gas-phase protolysis Ru(EtCp)(dmpd) + HCl → Ru(EtCp)Cl + Hdmpd, Hdmpd: 2,4-dimethyl-1,3-pentadiene, dmpd: 2,4-dimethylpentadienyl | ωB97X-D3(BJ) | bond length r(Ru–C) (reactant 1, reacting bond): 2.13 Å | Ru–C Mayer bond order in the first reactant (reacting bond): 2.96 | q(Ru) (Hirshfeld, reactant 1): 0.34 e | length of the hydrogen–chlorine bond that reacts in the second reactant: 1.28 Å | BO_Mayer(H–Cl) of the reacting bond in reactant 2: 0.99
reaction TiI₄* + H* → TiI₃* + HI* on the N/Ti-terminated TiN(100) surface | harmonic transition-state theory on optB88-vdW//rev-vdW-DF2 (remark: the same calculation in rev-vdW-DF2 missed its lab check on barriers; a lower path, on which other bonds change too, may exist; DFT didn't follow the whole path) | 300 °C reverse rate constant per site at unit coverages, log10(k/s⁻¹): 7.2
gas-phase bond fission of TaHCl₄ yielding TaHCl₃ + Cl | r2SCAN-D4//ωB97X-D3(BJ) (remark: not checked against measurements) | ΔE_diss(0 K): 4.12 eV
Si₂H₆* dissociation to 2 SiH₃* on Mo(110) pre-covered with 8.9 Cl atoms/nm², slab area 1.12 × 10⁻¹⁴ cm² per cell | harmonic transition-state theory on optB88-vdW//rev-vdW-DF2 (remark: the same calculation in rev-vdW-DF2 missed its lab check on clean surfaces' barriers; an adsorbed state may be short-lived; the layer rearranges into a higher form than its reference, and a lower one may exist; only an estimate, as no saddle converged) | log10 of the forward rate constant in s⁻¹ at 200 °C: -7.5 | log10 of the forward rate constant in s⁻¹ at 300 °C: -4.4 | log10 of the forward rate constant in s⁻¹ at 400 °C: -2.3
palladium monosilicide (space group Pnma), [010](001) slip, interplanar spacing at the slip plane 0.88 Å, lattice parameters b < a < c | PBEsol on r2SCAN geometries (remark: not checked against measurements) | unstable stacking-fault energy, relaxed only along the normal: 1443 mJ/m²
gaseous CF3OH⁻, doublet, in loosely held pieces, anion of: trifluoromethanol | ωB97X-D3(BJ) | E_ZPE: 0.642 eV | lowest harmonic vibrational wavenumber: 41 cm^-1 | highest harmonic frequency ω_max: 2805 cm^-1
antipolar Pbca Hf₀.₅Zr₀.₅O₂ co-doped with 6.25% Gd and 3.12% Ge on the cation sublattice and charge-compensated by 1.56% vacancies on the O sublattice, cell and ions relaxed to zero stress, single Zr₁₅Hf₁₄Gd₂GeO₆₃ SQS cell | r2SCAN+rVV10 (remark: not checked against measurements) | pseudocubic short-axis length: 5.040 Å | intermediate pseudocubic lattice constant: 5.071 Å | max(apc, bpc, cpc): 5.250 Å
gas-phase protolysis Si(CH3)3(N(CH3)2) + HI → SiI(CH3)2(N(CH3)2) + CH4 | ωB97X-D3(BJ) | bond length r(Si–C) (reactant 1, reacting bond): 1.87 Å | Si–C Mayer bond order in the first reactant (reacting bond): 1.13 | q(Si) (Hirshfeld, reactant 1): 0.41 e | length of the hydrogen–iodine bond that reacts in the second reactant: 1.61 Å | BO_Mayer(H–I) of the reacting bond in reactant 2: 0.99